Calculations on a Ga atom (bonded to 4 O; 2.42 Å from the defect) at interstitial H (charge -1; as a hydroxyl; nearest metals Ga at 2.4 Å, Ga at 2.4 Å, Zn at 2.6 Å, Ga at 3.2 Å and Ga at 3.3 Å) in amorphous InGaZnO₄ quenched at 3 K/ps with r2SCAN meta-GGA (remark: not checked against measurements; a learned potential made the glass; it may ionize in a larger cell; metals trap two of the electrons, and in HSE06 such forms are almost never as stable as charge +1; without the cell's charged background, about 0.2 eV higher per unit of positive charge; with the core hole its sign may differ) yield an initial-state Ga 1s core-level binding energy shift relative to the Ga average in the defect-free film of -0.04 eV and a Ga 1s binding energy shift without final-state effects, relative to the same atom in the absence of the defect of 0.18 eV.
With r2SCAN+rVV10, we obtain for the band of the bend of CH bonded to two C and Ru (mixed with the C-C stretch of CH bonded to two C and Ru; the 4th highest in wavenumber of 6 such; 2 modes per cell) at the reacting site before the step O-Ru(C5H5)(CO)2* + H2O → O-Ru(OH)(CO)2* + CpH (earlier: RuCpEt(CO)2 binds at O-H and loses Et as C2H6) on OH-terminated α-cristobalite SiO₂(101) with 4.9 single Si-OH groups per nm² (simulation cell of 1.6 nm²) (remark: not checked against measurements) a surface-normal component of the infrared intensity per cell of 2.6 km/mol.
With r2SCAN ΔSCF on r2SCAN+rVV10 geometries, we obtain for a C atom (in CO; bonded to O, and to Si and Ge of the surface) of reacted CO (inserted into a surface Ge-Si bond) on Si0.5Ge0.5(100), with OH on each dimer's Si and H on its Ge, on alternate sides of the row (coverage 0.82 per nm²) (remark: not checked against measurements; one random arrangement of the alloy; other products may be lower) an initial-state contribution to the C 1s core-level shift relative to C bonded to O in gas-phase CO of -0.69 eV.
With GGA-PBEsol, we obtain for the band of the antisymmetric Pt-C stretch of CH3 bonded to Pt (mixed with the skeletal bend at CH bonded to two C and Pt; 3 modes per cell) at the reacting site after the step Pt(MeCp)Me3 → C9H15Pt* + H* (Pt(MeCp)Me3 dissociates at a C-H bond of the ring's methyl) on Ru(0001) surface with a (2×2) overlayer of O in hcp hollows at 0.25 ML coverage (simulation cell of 1.0 nm²) (remark: not checked against measurements; the product may have lower forms) a surface-normal component of the infrared intensity per cell of 19 km/mol.
With HSE06 hybrid DFT, we obtain for Rh on Ge's site in α-quartz GeO2 (P3121) (remark: not converged with the cell's size; less sure for a partly filled d or f shell; the carriers may be the host's own; a charge may not be stable; the host's gap may be too narrow) a charge-state transition level (2+/4+) referenced to the VBM of 0.65 eV and a charge-state transition level (2+/4+) under the CBM of 4.94 eV.
Calculations on Hf-site Y paired with Hf-site Ti in monoclinic hafnium oxide (P2₁/c) (charge 0, spin 1/2, about C1 symmetry, nucleus: O with 1 Ti at 1.87 Å, 1 Hf at 2.13 Å and 1 Y at 2.46 Å, 2.26 Å from the atom with the most spin) with r2SCAN on HSE06 geometries (remark: a lower, rearranged state exists) yield a ¹⁷O nuclear quadrupole coupling e²Qq/h of -4.17 MHz and a site spin magnetisation (Voronoi-cell integration) of 0.277 electrons.
With r2SCAN+rVV10, we obtain for the reaction AsH2C(CH3)3(g) → AsHC(CH3)3* + H* (dissociative adsorption; AsHC(CH3)3 goes to the Ge atom and H to the Sn atom) at the two atoms of one dimer (bare Ge and bare Sn) on otherwise H-covered Ge(001)-2×1 (2.56 nm² cell) (remark: this method missed its lab check on barriers) a ΔE‡ (from the adsorbed state) of 0.80 eV, an apparent activation energy (TS relative to the separated reactants) of -0.51 eV and a reverse barrier height E_b,rev of 1.14 eV.
Calculations on the band of the bend of OH bonded to two Al and Ru (the 3rd highest in wavenumber of 3 such; 2 modes per cell) at the reacting site after the step O-H* + Ru(EtCp)2 → O-Ru(EtCp)* + EtCpH on hydroxylated α-Al2O3(0001), with 15.3 bridging OH per nm² (1.4 nm² cell) with r2SCAN+rVV10 (remark: such values missed their lab check in r2SCAN+rVV10; the product may have lower forms) yield an intensity-weighted ⟨ν̃_harm⟩ of 891 cm⁻¹.
Calculations on an O atom (bonded to 4 In; 2.60 Å from the defect) at an O vacancy (charge +2; the missing O was bonded to 4 In; nearest metals In at 2.2 Å, In at 2.5 Å, In at 2.5 Å, In at 2.6 Å and In at 3.1 Å) in amorphous InGaZnO_x (In/Ga/Zn molar ratio 4/1/1) with LAK on r2SCAN geometries (remark: such values missed their lab check; a learned potential made the glass) yield a C_Q (e²qQ/h) of ¹⁷O of -2.28 MHz.
With PBEsol at r2SCAN's lattice, we obtain for an Al-site vacancy paired with Al-site Si in zinc-blende aluminum arsenide (charge 0, Cs symmetry, atom: the defect's Si, with 4 As as neighbours) (remark: the ground state's spin is unsure) an ω_E (stiffest axis, all other atoms clamped, 64-site cell, 1 k-point) of 348 cm⁻¹.
With r2SCAN ΔSCF on r2SCAN+rVV10 geometries, we obtain for an F atom (in C5HF6O2; bonded to C, and to Y of the surface) of reacted hexafluoroacetylacetone (enol) (split into C5HF6O2 (on Y) and H (on O)) on fluorinated bixbyite Y₂O₃(111) with a bridging fluorine density of 3.1 × 10¹⁴ cm⁻² (0.52 nm⁻² coverage) (remark: its lab check passed, but had no case like this; other products may be lower) a F 1s core ionization energy (relative to the vacuum level of the surface with no adsorbate, calibrated using one experimental peak) of 693.30 eV.
With HISS, we obtain for Zr-site Sr in monoclinic zirconia (P2₁/c) (total magnetic moment 1 μB for q = +1 and 0 μB for q = 0) (remark: the same atoms are lower as another defect) a generalized coordinate change ΔQ, charge states +1/0 of 3.08 amu^½ Å and a largest atom displacement on changing charge state, +1/0 of 0.24 angstrom.
With RPBE on r2SCAN geometries, we obtain for Ti-site Bi in titanium nitride (TiN) (Fm3̄m) (remark: not checked against measurements) a defect formation energy of dissolved Bi, chemical potentials fixed by bulk Bi and bulk Ti of 9.08 eV.
Calculations on a C atom (bonded to O and 2 C, and to Ru of the surface; one of 2 alike) of intact adsorbed hexafluoroacetylacetone (enol) on pristine RuAl(110) (1.00 nm⁻² coverage) with r2SCAN ΔSCF on r2SCAN+rVV10 geometries (remark: not checked against measurements) yield a core-level C 1s binding-energy shift (relative to C bonded to O and 2 C in gaseous Hhfac, a mean over 2 such atoms, after adding the adsorbate-free surface's work function) of -3.89 eV, an initial-state part of the C 1s shift (relative to C bonded to O and 2 C in gaseous Hhfac, a mean over 2 such atoms, after adding the adsorbate-free surface's work function) of -1.04 eV and a final-state (screening) part of the C 1s shift (relative to C bonded to O and 2 C in gaseous Hhfac, a mean over 2 such atoms, after adding the adsorbate-free surface's work function) of -2.85 eV.
Calculations on the second intermediate of Si-O bond breaking in the aqueous etching of SiO₂ by HF (modeled with the Si(OH)₂F-OSi(OH)₃ cluster) (2 further explicit waters, etchant at 1 mol/L, associative path; at this point: adduct) with B3LYP-D4/C-PCM yield a silicon–oxygen separation along the bond to the leaving group of 1.896 angstrom.
With one-shot HSE06 on r2SCAN+rVV10 orbitals and geometries, we obtain for a free-standing (001) film of 6 cation layers cut from polar orthorhombic (Pca21) Hf0.5Zr0.5O2 (polar axis c, Hf and Zr in alternate planes, 1×2 cell, with 2 × (OH⁻ added on the positive face and H⁺ added on the negative face), doped with 1 Zn for Hf and 1 O vacancy per 53 Å² cell, dopants in the outermost cation layer at the polarization's positive face) (remark: the same calculation in r2SCAN+rVV10 missed its lab check; the doped film is only metastable; the doped film is only metastable with the dopants in the middle; includes a rearrangement of a face with the dopants in the middle) a dopant segregation energy referenced to the mid-film site, negative when segregation is favored of -0.620 eV per Zn.